* orthorhombic CdMgAgTlSe4 (P2221): DFT-r2SCAN density ρ 5.60 g/cm^3, energy relative to competing phases 11 meV atom⁻¹, cohesive energy E_c 2.90 eV/atom
* hexagonal AgIn5Hf2B8O24 (P63/m): DFT-r2SCAN density ρ 5.80 g/cm^3, energy relative to competing phases 22 meV atom⁻¹, cohesive energy E_c 6.10 eV/atom